* CdMgSe4Zn2 (Pmm2, No. 25): r2SCAN meta-GGA frequency of the lowest Γ-point optical mode (negative values denote imaginary frequencies) 42.51 cm^-1, lattice thermal conductivity at 300 K, averaged over x, y and z 7.135 W m⁻¹ K⁻¹, lattice thermal conductivity (κxx + κyy + κzz)/3 at 300 K with one isotope per element 7.399 W m⁻¹ K⁻¹
* AgBiGa2Se2 (I-4m2, No. 119): HSE06 hybrid DFT theoretical E_gap 0.00 eV
* iridium triantimonide (Im-3, No. 204), -2.4% equibiaxial strain in (111): r2SCAN meta-GGA frequency of the lowest Γ-point optical mode (negative values denote imaginary frequencies) 84.69 cm^-1, lattice thermal conductivity at 300 K, averaged over x, y and z 19.65 W m⁻¹ K⁻¹, lattice thermal conductivity κ⊥ (normal to c) at 300 K 19.90 W m⁻¹ K⁻¹, lattice thermal conductivity parallel to c (300 K) 19.15 W m⁻¹ K⁻¹, lattice thermal conductivity (κxx + κyy + κzz)/3 at 300 K with one isotope per element 19.85 W m⁻¹ K⁻¹ [measured: unstrained IrSb3 (skutterudite, Im-3): thermal conductivity 16 W/(m K) (298 K, lattice part), thermal conductivity 16 W/(m K) (approximate), thermal conductivity 20 W/(m K) (polycrystal, 298 K, hot-pressed)]
* lithium orthotantalate (C2/m, No. 12), -1% equibiaxial strain in (001): r2SCAN meta-GGA lattice parameter along the a axis 9.723 angstrom, cell parameter along the b axis 3.010 angstrom, c 5.127 angstrom, crystal density 6.012 g/cm^3, mean nearest-neighbour (NN) spacing 1.986 angstrom, shortest O nearest-neighbour distance 1.940 angstrom
* rock-salt titanium mononitride (Fm-3m, No. 225), +2.4% equibiaxial strain in (111): r2SCAN meta-GGA phonon-induced electrical resistivity parallel to the basal plane at 300 K 20.77 μΩ·cm, phonon contribution to the c-axis resistivity at 300 K 19.18 μΩ·cm, electron-phonon interaction constant lambda 0.840, electron mean free path (EMFP) at 300 K 3.186 nm [measured: unstrained TiN (Fm-3m): resistivity 21.7 μΩ cm (bulk); unstrained TiN (rock-salt, Fm-3m): resistivity 25 μΩ cm]
* Ca3Ga2O6 (I4/mmm): r2SCAN meta-GGA frequency of the lowest Γ-point optical mode (negative values denote imaginary frequencies) 90.16 cm^-1, direction-averaged optical dielectric constant 3.718, static refractive index n(0) averaged over directions 1.928, birefringence (ne − no) -0.046
* R-phase BFO, -1% equibiaxial strain in (10-10): DFT (PBEsol) (remark: without LO-TO splitting) maximum zone-center phonon frequency (no LO-TO splitting) 567 cm^-1 [measured: unstrained BiFeO3 (rhombohedral R3c): highest zone-centre phonon 525 cm⁻¹ (bulk sample, E mode, Raman spectroscopy)]
* CoIrSi2 (Pmn21, No. 31): PET-OMat-S (machine-learned potential) B0 196 GPa
* N2OSe3 (Cc, No. 9): r2SCAN+D3(BJ) direction-averaged hole mass mh (harmonic mean) 2.818 m_e
* Ga2MnNi3 (P-3m1, No. 164), +0.75% equibiaxial strain in (0001): AM05 magnetization M 0.66 μ_B/atom
* Cd4Hg2S3Te2Se (Cm): PET-OMAD-S (machine-learned potential) GH 14.33 GPa, Hill-averaged Young's modulus 39.20 GPa, Γ-point frequency of the computational cell's topmost phonon branch 279.2 cm^-1, ΔE_mix vs. Cm Cd4Hg2S3Te3 and Cm Cd4Hg2S3Se3 8.351 meV atom⁻¹, Poisson's ratio (Voigt–Reuss–Hill average) 0.367, longitudinal wave speed cL in a polycrystal 3.311 km s⁻¹
* MoTi2 (I4/mmm, No. 139): HSE06 hybrid DFT electronic DOS in a window of about ±0.2 eV centered on the Fermi energy 1.101 states/eV per atom, mean Fermi velocity ⟨vF⟩ 3.563 10⁵ m/s
* C6HfSi4Zr (Cm, No. 8): HSE06 hybrid DFT E_form -0.11 eV/atom
* Au2CdS3SeSn (Cm, No. 8): PET-MAD-S 1.6 (machine-learned potential) (remark: without LO-TO splitting) maximum zone-center phonon frequency (no LO-TO splitting) 347 cm^-1
* Be4SeTe3 (P-4m2, No. 115): DFT-LDA theoretical smallest valence-to-conduction band gap at the same k-point 1.696 eV
* Ag2CdS2Se2Ti (Fmm2, No. 42): SevenNet-l3i5 (machine-learned potential) volume 25.9 Å³ per atom
* BeCdS4Zn2 (P3m1, No. 156): DFT (PBEsol) direction-averaged hole mass mh (harmonic mean) 0.550 m_e, GH 30.33 GPa, Hill-averaged Young's modulus 80.15 GPa, second-order elastic constant C11 109.6 GPa, second-order elastic constant C12 53.23 GPa
* CoGa (R-3m, No. 166): r2SCAN meta-GGA electronic DOS in a window of about ±0.4 eV centered on the Fermi energy 0.589 states/eV per atom, GH 87.79 GPa, Hill-averaged Young's modulus 230.0 GPa, second-order elastic constant C11 344.6 GPa, second-order elastic constant C12 144.0 GPa, second-order elastic constant C13 117.2 GPa
* Al2BP3 (P3m1, No. 156): rSCAN volume 17.6 Å³ per atom
* Na2CoSnO4 (P2/m): DFT (PBEsol) magnetization M 0.38 μ_B/atom
* AgAu2Zn (P4/mmm, No. 123), at 8 GPa: DFT (PBEsol) (remark: without LO-TO splitting) maximum zone-center phonon frequency (no LO-TO splitting) 201 cm^-1
* TaN (P-62m), at 6 GPa: r2SCAN meta-GGA (remark: without LO-TO splitting) maximum zone-center phonon frequency (no LO-TO splitting) 719 cm^-1
* CuPdY2 (Fm-3m, No. 225): DFT (PBEsol) E_form -0.54 eV/atom
* AlIn3O6 (P-6m2, No. 187), uniaxial [11-20] strain of +1.6%: r2SCAN meta-GGA frequency of the lowest Γ-point optical mode (negative values denote imaginary frequencies) 74.48 cm^-1